DFT results

| Compound | Space group | Method | Enthalpy of formation [eV atom⁻¹] |
|---|---|---|---|
| YCoIn5 | P4/mmm, tetragonal | MS1 | -0.3 |